Calculated properties

DD-PBE0 on HSE06 geometries run on monoclinic O2Zr, F in an interstitial position next to Zr-site Ti, charge -2, spin 1/2, about C1 symmetry, nucleus: Zr with 7 O at 2.08 to 2.25 Å, 3.39 Å from the atom with the most spin (remark: hardly checked against measurements for such a metal; the isotropic part is numerically unsure by about 3 MHz; the isotropic part lacks core polarization) finished: ⁹¹Zr isotropic hyperfine coupling constant = -4.23 MHz
PBEsol on HSE06 geometries run on HfZrO4 in Pc, Al on Zr's site next to interstitial H, polar orthorhombic phase, Hf and Zr in alternate (001) planes, charge -1, spin 1/2, about C1 symmetry, nucleus: Zr with 7 O at 2.06 to 2.28 Å, 3.47 Å from the atom with the most spin (remark: hardly checked against measurements for such a metal; this charge is never the stable one; much of the isotropic part may be the PAW potential's error; the isotropic part is numerically unsure by about 3 MHz; the orbital term is left out, and may be large; the isotropic part lacks core polarization) finished: ⁹¹Zr isotropic hyperfine coupling constant = 11.4 MHz